With harmonic transition-state theory on RPBE//rev-vdW-DF2, we obtain for the reaction Al(iPr-amd)(CH3)2* → Al(iPr-amd)(CH3)* + CH3* on Co(0001) (iPr-amd: N,N'-diisopropylacetamidinate) (remark: no saddle, as the path falls straight to the products) a log10(k_rev/s⁻¹) at 300 °C, per site at unit coverages of -4.2 and a log10 of the reactive sticking coefficient at 300 °C of -29.5.
With harmonic transition-state theory on RPBE//rev-vdW-DF2, we obtain for the loss of one O atom from adsorbed CO2 to the Ir(100) surface, leaving CO* and O* a log10(k_rev/s⁻¹) at 300 °C, per site at unit coverages of 1.6 and a log10 of the reactive sticking coefficient at 300 °C of -9.3.
With harmonic transition-state theory on RPBE//rev-vdW-DF2, we obtain for Mo(NH3)P(PF3)3* dissociation to MoP(PF3)3* + NH3* on β-Mo2N(001) (Mo/N termination) (remark: the program warned about an electronic state) a log10(k_rev/s⁻¹) at 300 °C, per site at unit coverages of 0.6.
Calculations on H elimination from adsorbed cyclo[CH2CH2CH2CH2CH2] to adsorbed cyclo[CH2CH2CH2CH2CH] plus adsorbed H on the Al-terminated Ni2Al3(10-11) surface with harmonic transition-state theory on RPBE//rev-vdW-DF2 yield a log10(k_rev/s⁻¹) at 300 °C, per site at unit coverages of 1.0 and a log10 of the reactive sticking coefficient at 300 °C of -14.0.
With harmonic transition-state theory on RPBE//rev-vdW-DF2, we obtain for O3* dissociation to O2* and O* on the Rh(211) surface at a Cp precoverage of 1.7 nm⁻² (surface cell area 1.78 nm²) (remark: it may split as it lands; the search may have missed a lower arrangement of the layer; no saddle was found on the path) a log10(k_rev/s⁻¹) at 300 °C, per site at unit coverages of -9.7.
With harmonic transition-state theory on RPBE//rev-vdW-DF2, we obtain for the reaction Si3H8* → SiH3SiHSiH3* + H* on Ru/Si-terminated CsCl-type RuSi(110) precovered with 6.2 CO per nm² (0.97 nm² cell) (remark: an adsorbed state may be short-lived; the barrier may be too high, as the path starts above the reactants' lowest state) a log10(k_rev/s⁻¹) at 300 °C, per site at unit coverages of 5.1.
With harmonic transition-state theory on rev-vdW-DF2, we obtain for H transfer to the surface (SiH3CH3* → SiH2CH3* + H*) on the Si-terminated TaSi2(10-12) slab with a preadsorbed Br layer of 7.9 atoms nm⁻² (surface cell area 1.53 nm²) (remark: this method missed its lab check on clean surfaces' barriers; the surface itself rearranges; the layer rearranges into a higher form than its reference, and a lower one may exist; the layer has a lower arrangement that the search missed; may include a further rebuilding of the surface; only an estimate, as no saddle converged) a log10(k_rev/s⁻¹) at 300 °C, per site at unit coverages of 5.7.
With harmonic transition-state theory on rev-vdW-DF2, we obtain for the reaction C2H2* → CHC* + H* on Al/Rh-terminated RhAl(110) precovered with 15.8 Al per nm² (1.01 nm² cell) (remark: this method missed its lab check on clean surfaces' barriers; the surface itself rearranges; an adsorbed state may be short-lived) a log10(k_rev/s⁻¹) at 300 °C, per site at unit coverages of 5.1.
Calculations on *N2H4 + *I → *NH2NH + *HI on Cu(111) with harmonic transition-state theory on RPBE//rev-vdW-DF2 (remark: the path's real top is probably higher; only an estimate, as no saddle converged) yield a log10(k_rev/s⁻¹) at 300 °C, per site at unit coverages of 11.9.
With harmonic transition-state theory on r2SCAN+rVV10//rev-vdW-DF2, we obtain for the reaction Si2H6* + I* → SiH3SiH2* + HI* on Si-terminated Mo3Si(110) precovered with 5.9 I per nm² (1.35 nm² cell) (remark: the same calculation in rev-vdW-DF2 missed its lab check on clean surfaces' barriers; the barrier may be too high, as the path starts above the reactants' lowest state; the layer rearranges into a higher form than its reference, and a lower one may exist) a log10(k_rev/s⁻¹) at 300 °C, per site at unit coverages of 0.3.
With harmonic transition-state theory on rev-vdW-DF2, we obtain for the reaction Ni(dmap)2* → Ni(dmap)* + dmap* on Ni/Si-terminated NiSi(111) precovered with 10.4 O per nm² (1.54 nm² cell, dmap: 1-dimethylamino-2-propoxide) (remark: this method missed its lab check on clean surfaces' barriers; the surface itself rearranges; the layer rearranges into a lower form than its reference; the layer has a lower arrangement that the search missed; the barrier may be far too high, as the path may not begin at the reactant's lowest pose; counts from the reactant's rearranged layer; the top may be too high, as its layer is in a higher form than the reactant's; may include a further rebuilding of the surface; a lower path may have been missed) a log10(k_rev/s⁻¹) at 300 °C, per site at unit coverages of -30.5.
With harmonic transition-state theory on rev-vdW-DF2, we obtain for the reaction Ni(Cp)* + O* → Ni(cyclo[CCHCHCHCH])* + OH* on Ni(111) (remark: this method missed its lab check on barriers; an adsorbate's ring lies on the surface, and has nearly left its metal) a log10(k_rev/s⁻¹) at 300 °C, per site at unit coverages of 3.1.
With harmonic transition-state theory on optB88-vdW//rev-vdW-DF2, we obtain for the reaction Ru(cymene)(chd)* → Ru(cyclo[CH2CHCHCHCHCH])(cymene)* + H* on Ru(0001) (chd: 1,3-cyclohexadiene, cymene: p-cymene) (remark: the same calculation in rev-vdW-DF2 missed its lab check on barriers; an adsorbate's ring lies on the surface, and has nearly left its metal) a log10(k_rev/s⁻¹) at 300 °C, per site at unit coverages of -13.9.
With harmonic transition-state theory on r2SCAN+rVV10//rev-vdW-DF2, we obtain for the reaction Mo((CH3)3CN)Cl2* → Mo((CH3)3CN)Cl* + Cl* on Mo(110) (remark: the same calculation in rev-vdW-DF2 missed its lab check on barriers; no saddle, as the path falls straight to the products) a log10(k_rev/s⁻¹) at 300 °C, per site at unit coverages of 6.5.
Calculations on the reaction Pt(CH3)3(Cp)* + O* → Pt(cyclo[CCHCHCHCH])(CH3)3* + OH* on Pt(111) with harmonic transition-state theory on r2SCAN+rVV10//rev-vdW-DF2 (remark: the same calculation in rev-vdW-DF2 missed its lab check on barriers; an adsorbate's ring lies on the surface, and has nearly left its metal; a pose with a barely broken bond is lower) yield a log10(k_rev/s⁻¹) at 300 °C, per site at unit coverages of -10.5.
Calculations on the reaction Hf(CH3)* + H* → Hf* + CH4* on Hf/N-terminated HfN(100) with harmonic transition-state theory on rev-vdW-DF2 (remark: this method missed its lab check on barriers; the saddle is only one stage's, and another may be higher; DFT didn't follow the whole path) yield a log10(k_rev/s⁻¹) at 300 °C, per site at unit coverages of 10.8.
With harmonic transition-state theory on RPBE//rev-vdW-DF2, we obtain for *Al(C2H5)3F → *Al(C2H5)3 + *F on the Al/Ru-terminated RuAl(110) facet a log10(k_rev/s⁻¹) at 300 °C, per site at unit coverages of 11.3.
With harmonic transition-state theory on RPBE//rev-vdW-DF2, we obtain for SiH4_ads + F_ads → SiH3_ads + HF_ads on the Si-terminated tetragonal WSi2(112) surface pre-covered by 16.9 fluorine atoms per square nanometre (surface cell area 1.24 nm²) (remark: the surface itself rearranges; the layer rearranges into a higher form than its reference, and a lower one may exist; the layer has a lower arrangement that the search missed; may include a further rebuilding of the surface) a log10(k_rev/s⁻¹) at 300 °C, per site at unit coverages of -5.9.
Calculations on the reaction O2* → 2 O* on Al-terminated D023-ZrAl3(110) with harmonic transition-state theory on RPBE//rev-vdW-DF2 (remark: it probably has a faster way to split; no saddle, as the path falls straight to the products; a reactant or product has no intact minimum) yield a log10(k_rev/s⁻¹) at 300 °C, per site at unit coverages of -29.9.
Calculations on the reaction SiH3CH3* → CH3* + SiH3* on Si-terminated IrSi(011) (axes b < a < c) precovered with 5.1 F per nm² (1.57 nm² cell) with harmonic transition-state theory on RPBE//rev-vdW-DF2 (remark: the barrier may be too high, as the path starts above the reactants' lowest state; the surface itself rearranges; the layer rearranges into a higher form than its reference, and a lower one may exist) yield a log10(k_rev/s⁻¹) at 300 °C, per site at unit coverages of -17.1 and a log10(reaction probability per collision from the gas) at 300 °C, site blocking by the layer ignored of -32.8.
With harmonic transition-state theory on r2SCAN+rVV10//rev-vdW-DF2, we obtain for the reaction SiH3CH3* → SiH2CH3* + H* on Si-terminated CoSi2(111) precovered with 2.7 Me-amd per nm² (1.49 nm² cell, Me-amd: N,N'-dimethylacetamidinate) (remark: the same calculation in rev-vdW-DF2 missed its lab check on clean surfaces' barriers; an adsorbed state may be short-lived; the layer rearranges into a lower form than its reference; the layer has a lower arrangement that the search missed; counts from the reactant's rearranged layer; the top may be too high, as its layer is in a higher form than the reactant's) a log10(k_rev/s⁻¹) at 300 °C, per site at unit coverages of -0.6.
With harmonic transition-state theory on optB88-vdW//rev-vdW-DF2, we obtain for SiH4_ads + Br_ads → SiH3_ads + HBr_ads on the Si-terminated tetragonal MoSi2(112) surface pre-covered by 6.5 bromine atoms per square nanometre (surface cell area 1.24 nm²) (remark: the same calculation in rev-vdW-DF2 missed its lab check on clean surfaces' barriers; the surface itself rearranges; the layer rearranges into a higher form than its reference, and a lower one may exist; the layer has a lower arrangement that the search missed) a log10(k_rev/s⁻¹) at 300 °C, per site at unit coverages of 1.8.
With harmonic transition-state theory on r2SCAN+rVV10//rev-vdW-DF2, we obtain for the reaction Al(acac)I2* → AlI2* + acac* on Al/Cu-terminated θ-CuAl2(101) (acac: acetylacetonate) (remark: the same calculation in rev-vdW-DF2 missed its lab check on barriers; the path may rise further; a lower minimum than the products' lies just after the saddle; only an estimate, as no saddle converged) a log10(k_rev/s⁻¹) at 300 °C, per site at unit coverages of 11.4.
Calculations on the reaction Si2H6* → SiH3SiH2* + H* on Ni-terminated δ-Ni2Si(100) (axes b < a < c) precovered with 2.9 CH2CHCH2 per nm² (surface cell area 1.05 nm²) with harmonic transition-state theory on rev-vdW-DF2 (remark: this method missed its lab check on clean surfaces' barriers; the layer rearranges into a higher form than its reference, and a lower one may exist; an adsorbate has partly split) yield a log10(k_rev/s⁻¹) at 300 °C, per site at unit coverages of 10.6.